First-principles data

When the reaction CH2CO* → CHCO* + H* on Co(0001) is calculated with optB88-vdW//rev-vdW-DF2 (remark: not checked against measurements), the surface reaction energy ΔE, each adsorbate in its own cell is -0.44 eV.
When a perovskite SrHfO$_{3}$ supercell of 8 formula units with 1 Hf replaced by Mg and another 2 by Nb (lowest arrangement found, stress-free, space group P-1, pseudocubic axes a ≤ b ≤ c, single domain at 0 K and fixed strain) is calculated with PBEsol (remark: the same calculation in r2SCAN+rVV10 missed its lab check), the lowest principal value of the static dielectric constant κ is 33.4, the principal static dielectric constant ε$_{2}$ (ε$_{1}$ ≤ ε$_{2}$ ≤ ε$_{3}$) is 36.2 and the highest principal value of the static permittivity tensor is 45.3.
We ran ωB97M-V//ωB97X-D3(BJ) on the gas-phase ion-pair formation e⁻ + GeMe(OMe)3 → Ge(OMe)3⁺ + CH3⁻ + e⁻ (remark: not checked against measurements) and found that its thermodynamic threshold energy at 0 K is 10.48 eV.
We ran scalar-relativistic r²SCAN on the Na–Tc pair (neutral atoms, isolated) (unrestricted formalism, lowest electronic state obtained) and found that its ⟨S²⟩(R = 0.5 Å) is 2.35, its ⟨S²⟩(R = 0.6 Å) is 2.28, its ⟨S²⟩(R = 0.7 Å) is 2.22, its ⟨S²⟩(R = 0.8 Å) is 2.04, its ⟨S²⟩(R = 0.9 Å) is 2.07 and its ⟨S²⟩(R = 1 Å) is 2.04.
We ran r²SCAN+rVV10 on Ge-substituted Pca2₁ ZrO$_{2}$, 6.25% of cation sites ((001) growth plane, -1% biaxial strain, disorder represented by a single quasi-random Zr$_{30}$Ge$_{2}$O$_{64}$ supercell) (remark: not checked against measurements) and found that its average low-frequency dielectric constant at constant strain is 25.5, its static dielectric constant perpendicular to the film plane at constant strain is 30.1, its mean optical dielectric constant is 5.00, its static k value along the long a-axis at fixed strain is 19.9, its static dielectric tensor component ε$_{22}$ at constant strain is 26.5 and its ε$_{33}$^S (static, polar axis c) is 30.1.
When the reaction GeFCl$_{2}$(g) → GeCl$_{2}$(g) + F(g) is calculated with r²SCAN-D4//ωB97X-D3(BJ) (remark: not checked against measurements), the 0 K bond dissociation energy is 3.34 eV.
We ran HSE06 on interstitial H near the a-Al$_{2}$O$_{3}$/a-SiO$_{2}$ interface (host a-SiO$_{2}$, depth from interface 2: 1.5 Å, bonded neighbors: 1 O at q = +1, 1 Al at q = -1, Fermi level: VBM of a-Al$_{2}$O$_{3}$, reservoir: H$_{2}$ molecules) (remark: one site in one model; not checked against measurements) and found that its defect formation energy in charge state +1 is -3.34 eV and its defect formation energy in charge state -1 is 4.68 eV.
We ran r2SCAN on ZrO$_{2}$:(Y,Mo) in the polar Pca2₁ phase, on 12.5% and 6.25% of cation sites respectively (zero external stress, single Zr$_{26}$Y$_{4}$Mo$_{2}$O$_{64}$ SQS cell, concerted ferroelectric switching via tetragonal geometry) (remark: the same calculation in r2SCAN+rVV10 missed its lab check; probably an upper bound; real films switch at far lower fields) and found that its homogeneous-switching coercive field from the path's steepest slope, forward is 7.8 MV/cm and its intrinsic E$_{c}$ from the steepest slope of the path (backward) is 9.6 MV/cm.
We ran r²SCAN+rVV10 on the reaction Sb (adatom) + P (top layer) → Sb (top layer) + P (adatom) (incorporation of an adatom) on bare (110) face of InP (computational cell spanning 1.47 nm^2) (remark: not checked against measurements; includes a rearrangement of the surface) and found that its incorporation energy (negative if favourable) is 0.34 eV.
When a short-circuited Al(001)/PbZr$_{0.5}$Ti$_{0.5}$O$_{3}$(001)/Al(001) capacitor with a tetragonal P4mm film (17 cation planes thick, ending in (Zr,Ti)O2, ordered alloy, fcc Al strained to fit the film, abrupt single-domain model, at the interface that the polarization points away from) is calculated with r²SCAN+rVV10 (remark: not checked against measurements), the areal density of contacts between titanium in the film and aluminum in the electrode is 12.6 per nm², the shortest distance from a film titanium atom to an electrode aluminum atom is 3.06 Å and the mean interfacial bond length between film Ti and electrode Al is 3.06 Å.
We ran r2SCAN on an O atom (bonded to 3 In; 3.25 Å from the defect) at an O vacancy (charge 0; the missing O was bonded to 4 In; nearest metals In at 1.8 Å, In at 2.0 Å, In at 2.6 Å, In at 3.0 Å and In at 3.7 Å) in am-In$_{2}$O$_{3}$ (remark: not checked against measurements; a learned potential made the glass; it may ionize in a larger cell; with the core hole its sign may differ) and found that its initial-state O 1s core-level shift (CLS) from the mean O binding energy in the defect-free film is -0.33 eV and its defect-induced initial-state shift in the O 1s binding energy of the same atom is -0.05 eV.
When a Ti-for-Mo substitution in Mo3 Si1 (space group Pm-3n, No. 223) is calculated with RPBE + defect scattering theory (remark: not checked against measurements), the dρ_0/dc (c → 0) is 3.36 μΩ cm per at.%.
When an O atom (bonded to 1 In, 1 Ga and 1 Zn; 3.53 Å from the defect) at interstitial H (charge -1; as a hydroxyl; nearest metals Zn at 2.6 Å, Zn at 2.6 Å, In at 2.7 Å, Ga at 2.8 Å and Ga at 3.1 Å) in a-InGaZnO$_{4}$ at a low density of 4.75 g/cm³ is calculated with r2SCAN (remark: such values missed their lab check; a learned potential made the glass; metals trap two of the electrons, and in HSE06 such forms are almost never as stable as charge +1; the sign means little, as η is near 1), the NQCC C_Q for ¹⁷O is -4.66 MHz and the EFG tensor asymmetry is 0.98.
We ran HSE06+rVV10 on r²SCAN+rVV10 geometries on Mn single atom + V_Se(top) + V_Se(bottom), nearest pair, in free-standing 1T-PtSe$_{2}$ monolayer (adatom binding site, substrate supercell of 46 atoms) and found that its absolute HOMO level on the vacuum scale, atom side is -5.63 eV and its E$_{LUMO}$ vs. vacuum level on the side with the atom is -4.57 eV.
When gaseous TaCl2(OMe)⁻ (doublet, anion of: dichloro(methoxo)tantalum) is calculated with ωB97M-V//ωB97X-D3(BJ), the E$_{el}$(quartet) − E$_{el}$(doublet) is 0.29 eV.
We ran scalar-relativistic CCSD(T) on the Tc–Rh pair (neutral atoms, isolated) (lowest state found, referenced to the free atoms) (remark: not checked against measurements) and found that its interatomic potential energy U(r) at r = 1.8 Å is -0.421 eV and its interatomic potential energy U(r) at r = 2 Å is -2.118 eV.
We ran transition-state theory on r²SCAN+rVV10 on MoOCl4 adsorbed on amorphous Al$_{2}$O$_{3}$ with 7.2 OH/nm² (surface cell area 1.11 nm², p = 10 Pa) (remark: not checked against measurements; includes a surface proton's move; one patch of a glass that a learned potential made; the slab has a lower form) and found that its log10 of the equilibrium fractional coverage by the intact molecule at 250 °C, ignoring reactions is -0.1.
We ran harmonic transition-state theory on r²SCAN+rVV10//rev-vdW-DF2 on scission of BN* to B* + N* on MnP-structured RhSi(011) with Si termination (axes b < a < c) (remark: the same calculation in rev-vdW-DF2 missed its lab check on barriers) and found that its log10 k$_{fwd}$ (s⁻¹) at 200 °C is -18.1, its log10 k$_{fwd}$ (s⁻¹) at 300 °C is -12.7, its log10 k$_{fwd}$ (s⁻¹) at 400 °C is -8.9 and its log10 of the reverse rate constant in s⁻¹ at 300 °C, per site at unit coverages is 5.8.
When the reaction TiF4* + Si* → TiF3* + SiF* on Si-terminated C49-TiSi2(021) (axes a < c < b) is calculated with r²SCAN+rVV10//rev-vdW-DF2 (remark: this method puts whole depositions too far uphill; the surface itself rearranges), the surface reaction energy ΔE, each adsorbate in its own cell is -1.41 eV.
When the gas-phase dissociation Ru(Me-amd)2(CO)2 → Ru(Me-amd)2(CO) + CO (Me-amd: N,N'-dimethylacetamidinato) is calculated with ωB97M-V//ωB97X-D3(BJ) (remark: not checked against measurements), the 0 K bond dissociation energy is 1.65 eV.
We ran DD-r²SCAN on C in an interstitial position in beta-Ga$_{2}$O$_{3}$ (space group C2/m, No. 12) (spin state with total moment 1 μB for defect charge -1 and 0 μB for defect charge -2) (remark: the host also self-traps holes; such values missed their lab check) and found that its vertical emission energy for recombination of a valence band hole with the defect in charge state -2 is 3.28 eV.
We ran CCSD(T)//ωB97X-D3(BJ) on dissociative ionization of gas-phase TaO$_{2}$I by electron impact to give TaOI⁺ + O + 2e⁻ (remark: not checked against measurements) and found that its thermodynamic threshold energy at 0 K is 14.70 eV.
We ran CCSD(T)//ωB97X-D3(BJ) on the gas-phase dissociative electron attachment e⁻ + GeHMe2 → GeHMe⁻ + CH3 (remark: not checked against measurements) and found that its thermodynamic threshold energy at 0 K is 1.35 eV.
We ran PBEsol + Boltzmann transport with electron-phonon scattering on L12 ScIr3 (space group Pm-3m) (remark: the same calculation in r2SCAN missed its lab check on Hall coefficients for a constant mean free path) and found that its 295 K ordinary Hall coeff. (low field, − for electrons, + for holes) is 1.38 ×10⁻¹⁰ m³/C and its phonon-limited Hall mobility μ$_{H}$ at 295 K is 7.4 cm² V⁻¹ s⁻¹.
When the gas-phase reaction ZnH(OMe) → Zn + MeOH is calculated with transition-state theory on CCSD(T)//PBE0-D3(BJ) (remark: not checked against measurements), the log10 of the high-pressure-limit rate constant in s⁻¹ at 200 °C is -14.1, the log10 of the high-pressure-limit rate constant in s⁻¹ at 300 °C is -9.2 and the log10 of the high-pressure-limit rate constant in s⁻¹ at 400 °C is -5.8.
When W((CH3)3CN)2 adsorbed on Si-terminated tetragonal WSi2(112) is calculated with optB88-vdW//rev-vdW-DF2 (remark: the same calculation in rev-vdW-DF2 missed its lab check), the E$_{form}$ using solid W and CH$_{4}$, NH$_{3}$ and H$_{2}$ gases as references is 3.74 eV.
When hydrogen interstitial defect in amorphous In-Ga-Zn oxide of metal composition In:Ga:Zn = 5:1:6 (N = 162 atoms, sample 4) is calculated with DD-PBE0 + transition-state theory with r²SCAN prefactors (remark: a learned potential made the glass; the activation energy is too high, to judge by measurements), the Arrhenius activation energy of the defect diffusivity (q = +1, 100–400 °C) is 1.01 eV and the log10 of the diffusion pre-exponential factor D$_{0}$ in cm²/s, charge state +1, 100 to 400 °C is -1.5.
When the gas-phase dissociative electron attachment e⁻ + Ta(NtBu)(NMe2)3 → Ta(NtBu)(NMe2)2⁻ + NMe2 is calculated with r²SCAN-D4//ωB97X-D3(BJ) (remark: not checked against measurements), the thermodynamic threshold energy at 0 K is 3.32 eV.
When SrTiO$_{3}$ (perovskite, 4 f.u. cell, 1 Ba in place of Sr) ((001) film at -2% biaxial strain, space group Cmm2, pseudocubic axes a ≤ b) is calculated with r²SCAN+rVV10 (remark: this method missed its lab check; for one orientation of the dopants; the cell is polar, so this may be a frozen ferroelectric's response; its symmetry isn't settled; r2SCAN+rVV10 missed a lab check of how strain shifts anatase's soft mode; omits the quantum motion that keeps real SrTiO3 non-polar), the soft-mode frequency along the a axis is 146 cm⁻¹, the soft TO mode frequency for E ∥ b is 144 cm⁻¹, the c-axis soft-mode frequency is 17 cm⁻¹, the proportion of the ionic dielectric response along a arising from the soft phonon is 0.22, the fractional soft-mode contribution to ε$_{ion}$ along b is 0.25 and the c-axis soft-mode contribution normalized to the c-axis ionic dielectric constant is 0.17.
We ran harmonic transition-state theory on RPBE//rev-vdW-DF2 on the reaction Ti(NH)Cl4* → Ti(NH)Cl3* + Cl* on N/Ti-terminated TiN(100) and found that its log10 k$_{fwd}$ (s⁻¹) at 200 °C is 8.0, its log10 k$_{fwd}$ (s⁻¹) at 300 °C is 8.8, its log10 k$_{fwd}$ (s⁻¹) at 400 °C is 9.4 and its log10 of the reverse rate constant in s⁻¹ at 300 °C, per site at unit coverages is 2.5.
We ran RPBE on rescaled rev-vdW-DF2 geometries on F in place of one Si atom 0.6 Å below the Co/Si-terminated CoSi(100) surface (F relaxes off the site) (remark: the same calculation in rev-vdW-DF2 missed its lab check on pure metals; metastable, as the impurity lies lower away from the site) and found that its E$_{seg}$ (vs. equivalent site 4.4 Å deep, negative when this site is preferred) is -2.64 eV.
When wurtzite ZnO with Cd on 8.33% of the cation sites (stress-free, one quasi-random Zn44Cd4O48 cell, uniform polarization reversal through the layered hexagonal structure) is calculated with HSE06 on r²SCAN+rVV10 geometries, the computed E$_{g}$ (at the transition state) is 2.51 eV.